Computed values

CsKRb2Mg4P4 (I4mm), +1% biaxial strain in the (100) plane / PBE0 / computed band gap: 2.8 eV
SnTiZn2O6 (R3), on the lattice of Zn2TiGeO6 / HSE / computed band gap: 4.8 eV
PdCsRbC2 (P3m1) / DFT-LDA / average volume per atom: 26 Å³/atom
Cu3Fe3Sb2As (P-6) / r²SCAN (remark: not the ground state) / crystal density: 7.658 g cm⁻³ / average nearest-neighbour interatomic distance: 2.482 Å / lattice constant a: 6.381 Å / unit-cell parameter c: 4.161 Å / average distance from the Cu site to its 10 nearest neighbors: 2.729 Å